## Mg4Pt3Hg [P4/mmm]
HSE results
electronic DOS in a window of about ±0.2 eV centered on the Fermi energy: 0.203 states/eV per atom

## Ir6CoSi7 [P4/mmm]
GGA-PBEsol results
remark: without LO-TO splitting
highest optical phonon frequency at Γ: 448 cm⁻¹